r²SCAN run on LiVSeS in P-3m1 finished: minimum V–S interatomic distance = 2.43 Å, minimum V–Se interatomic distance = 2.54 Å, minimum Li–S interatomic distance = 2.58 Å, minimum Li–Se interatomic distance = 2.67 Å
r²SCAN run on Na2CdSn in P6_3/mmc, No. 194 finished: minimum Cd–Sn interatomic distance = 2.88 Å, nearest-neighbour Na–Na distance = 3.33 Å
r2SCAN+U run on LaW8O24 in I4/mmm, No. 139 finished: minimum W–O interatomic distance = 1.89 Å, minimum La–O interatomic distance = 2.63 Å
r²SCAN run on NiRu4Ir in Amm2, No. 38 finished: nearest-neighbour Ru–Ru distance = 2.57 Å, minimum Ni–Ru interatomic distance = 2.58 Å, minimum Ru–Ir interatomic distance = 2.63 Å
r2SCAN+rVV10 run on CsTl3Po2 in Immm, No. 71 finished: nearest-neighbour Tl–Tl distance = 3.15 Å, minimum Tl–Po interatomic distance = 3.25 Å, minimum Cs–Po interatomic distance = 3.94 Å
r²SCAN run on CaLaCuGa in F-43m finished: minimum Ca–Cu interatomic distance = 3.17 Å, minimum La–Cu interatomic distance = 3.17 Å, minimum La–Ga interatomic distance = 3.17 Å
r²SCAN run on calcium selenite (CaSeO3) in Pnma, No. 62 finished: minimum Se–O interatomic distance = 1.71 Å, minimum Ca–O interatomic distance = 2.35 Å
r2SCAN+rVV10 run on SrGeSe2 in Pmn2_1, No. 31 finished: minimum Ge–Se interatomic distance = 2.66 Å, minimum Sr–Se interatomic distance = 3.02 Å
r²SCAN run on TiMo8 in I4/mmm, No. 139 finished: nearest-neighbour Mo–Mo distance = 2.69 Å, minimum Ti–Mo interatomic distance = 2.75 Å
r²SCAN run on HfZrCu2Sn4 in P4mm, No. 99 finished: minimum Cu–Sn interatomic distance = 2.61 Å, nearest-neighbour Sn–Sn distance = 2.94 Å, minimum Hf–Sn interatomic distance = 3.01 Å, minimum Zr–Sn interatomic distance = 3.03 Å
r²SCAN run on Sc2Ir3Al9 in C2/c, No. 15 finished: minimum Ir–Al interatomic distance = 2.49 Å, minimum Sc–Al interatomic distance = 2.94 Å
r²SCAN run on NaNpGeO5 in C2/c, No. 15 finished: minimum Ge–O interatomic distance = 1.75 Å, minimum Np–O interatomic distance = 2.08 Å, minimum Na–O interatomic distance = 2.37 Å
r2SCAN+U+rVV10 run on Li2WCl6 in R-3, No. 148 finished: minimum W–Cl interatomic distance = 2.40 Å, minimum Li–Cl interatomic distance = 2.53 Å
r²SCAN run on Ca6InO8 in Fm-3m, No. 225 finished: minimum In–O interatomic distance = 2.17 Å, minimum Ca–O interatomic distance = 2.38 Å
r²SCAN run on Li3US4 in I4/mmm, No. 139 finished: minimum U–S interatomic distance = 2.50 Å, minimum Li–S interatomic distance = 2.62 Å
r2SCAN+U+rVV10 run on Cs2MnGeBr6 in Fm-3m, No. 225 finished: minimum Mn–Br interatomic distance = 2.67 Å, minimum Ge–Br interatomic distance = 2.77 Å, minimum Cs–Br interatomic distance = 3.85 Å
r²SCAN run on HfTi3Nb2 in C2/m, No. 12 finished: nearest-neighbour Ti–Ti distance = 2.68 Å, nearest-neighbour Nb–Nb distance = 2.69 Å, minimum Hf–Ti interatomic distance = 2.90 Å
r²SCAN run on SrMg2Zn2Sn2 in R-3m, No. 166 finished: nearest-neighbour Zn–Zn distance = 2.60 Å, minimum Mg–Zn interatomic distance = 2.76 Å, minimum Zn–Sn interatomic distance = 2.86 Å, minimum Sr–Sn interatomic distance = 3.43 Å
r²SCAN run on Rh2IrZn in P4/mmm, No. 123 finished: minimum Rh–Zn interatomic distance = 2.66 Å, minimum Rh–Ir interatomic distance = 2.67 Å
r2SCAN+rVV10 run on CrGeTe4 in Imma, No. 74 finished: minimum Cr–Te interatomic distance = 2.69 Å, minimum Ge–Te interatomic distance = 2.79 Å
r²SCAN run on La3Ru4Si12 in Cmce, No. 64 finished: minimum Ru–Si interatomic distance = 2.38 Å, minimum La–Si interatomic distance = 3.04 Å
r²SCAN run on Sc3PtC in Imma, No. 74 finished: minimum Sc–C interatomic distance = 2.26 Å, minimum Sc–Pt interatomic distance = 2.65 Å
r2SCAN+rVV10 run on BaSm2Se4 in Pnma, No. 62 finished: minimum Sm–Se interatomic distance = 2.87 Å, minimum Ba–Se interatomic distance = 3.33 Å
r2SCAN+rVV10 run on TlAgS3 in Pnma, No. 62 finished: nearest-neighbour S–S distance = 2.08 Å, minimum Ag–S interatomic distance = 2.40 Å, minimum Tl–S interatomic distance = 3.12 Å
r2SCAN+rVV10 run on C14H10F3NO in P-1, No. 2 finished: minimum H–N interatomic distance = 1.02 Å, minimum C–H interatomic distance = 1.08 Å, minimum C–O interatomic distance = 1.23 Å, minimum C–F interatomic distance = 1.34 Å, nearest-neighbour C–C distance = 1.39 Å
r²SCAN run on Ta2NiP in P2_1/m, No. 11 finished: minimum Ni–P interatomic distance = 2.18 Å, minimum Ta–P interatomic distance = 2.57 Å
r²SCAN run on LaIrCuAl5 in Imm2 finished: minimum Cu–Al interatomic distance = 2.34 Å, minimum Ir–Al interatomic distance = 2.38 Å, minimum La–Cu interatomic distance = 3.20 Å
r²SCAN run on ScNiAl4 in Cmcm, No. 63 finished: minimum Ni–Al interatomic distance = 2.31 Å, nearest-neighbour Al–Al distance = 2.60 Å, minimum Sc–Al interatomic distance = 2.89 Å
r²SCAN run on ZrSiSb in P4/nmm finished: nearest-neighbour Si–Si distance = 2.65 Å, minimum Zr–Si interatomic distance = 2.83 Å, minimum Zr–Sb interatomic distance = 2.95 Å
r2SCAN+U run on Mg2Fe7O12 in C2/c finished: minimum Fe–O interatomic distance = 1.88 Å, minimum Mg–O interatomic distance = 2.06 Å
r²SCAN run on Sr2Ca3 in Fdd2, No. 43 finished: minimum Sr–Ca interatomic distance = 3.88 Å, nearest-neighbour Ca–Ca distance = 3.93 Å
r2SCAN+rVV10 run on Bi2Po3 in R-3m, No. 166 finished: minimum Bi–Po interatomic distance = 3.15 Å